Computed values

Calculations on the fourth transition state in the aqueous cleavage of the Si-Si bond of SiH(SiH3)2-SiH3 (a cluster model of silicon) by F⁻ (4 further explicit waters, etchant at 1 mol/L, associative path; at this point: H transfer) with ωB97M-V/SMD//B3LYP-D4 yield a q_IAO(central Si) of 0.73 e and a net atomic charge of the leaving Si from IAO population analysis of -0.09 e.
With ωB97M-V/SMD//B3LYP-D4, we obtain for the third transition state in the aqueous cleavage of the Si-Si bond of SiH3-SiH3 (a cluster model of silicon) by water (4 further explicit waters, in pure water, associative path; at this point: 2 H transfers) a q_IAO(central Si) of 1.01 e and a net atomic charge of the leaving Si from IAO population analysis of -0.15 e.
With ωB97M-V/SMD//B3LYP-D4, we obtain for the third transition state (TS3) on the pathway in which OH⁻ attacks SiH₂(GeH₃)-GeH₃ (a cluster representing SiGe) in water and cleaves its Si–Ge bond (4 further explicit waters, etchant at 1 mol/L, associative path; at this point: H transfer) a q_IAO(central Si) of 0.89 e and a net atomic charge of the leaving Ge from IAO population analysis of -0.10 e.
Calculations on the third transition state in the aqueous cleavage of the Si-Si bond of Si(OH)-Si at a corner of a ten-atom cage cut from silicon and capped with H, as on a (111) face (a cluster model of silicon) by F⁻ with NH4⁺ (3 further explicit waters, etchant at 1 mol/L, its parts already together, associative path; at this point: H transfer) with ωB97M-V/SMD//B3LYP-D4 yield a q_IAO(central Si) of 1.14 e and a net atomic charge of the leaving Si from IAO population analysis of -0.13 e.
With ωB97M-V/SMD//B3LYP-D4, we obtain for the intermediate in the aqueous cleavage of the Si-Si bond of SiH2-Si on an edge of a ten-atom cage cut from silicon and capped with H, as on a (100) face (a cluster model of silicon) by water (helped by NH3) (3 further explicit waters, etchant at 1 mol/L, direct path with no adduct; at this point: with the bond broken and a new group on the center) a q_IAO(central Si) of 0.86 e, a net atomic charge of the leaving Si from IAO population analysis of -0.39 e and a Wiberg bond order (WBO) of the new silicon–oxygen bond of 0.73.
With ωB97M-V/SMD//B3LYP-D4, we obtain for the fourth transition state in the aqueous cleavage of the Si-Si bond of SiH(OH)2-SiH3 (a cluster model of silicon) by water (helped by NH3) (3 further explicit waters, etchant at 1 mol/L, associative path; at this point: H transfer) a q_IAO(central Si) of 1.65 e and a net atomic charge of the leaving Si from IAO population analysis of -0.04 e.
Calculations on the third reaction intermediate for OH⁻-induced rupture of the Si-Ge bond in a SiF₃-Ge(SiH₃)₃ cluster representing SiGe, in aqueous solution (3 further explicit waters, etchant at 1 mol/L, associative path; at this point: with the bond broken and a new group on the center) with ωB97M-V/SMD//B3LYP-D4 yield a q_IAO(central Si) of 2.03 e and a net atomic charge of the leaving Ge from IAO population analysis of -0.63 e.
Calculations on the second transition state in the aqueous cleavage of the Si-Ge bond of SiH2-Ge on an edge of a ten-atom cage cut from silicon and capped with H, as on a (100) face, with Si elsewhere (a cluster model of SiGe) by OH⁻ (3 further explicit waters, etchant at 1 mol/L, direct path with no adduct; at this point: H transfer) with ωB97M-V/SMD//B3LYP-D4 yield a q_IAO(central Si) of 0.88 e and a net atomic charge of the leaving Ge from IAO population analysis of -0.26 e.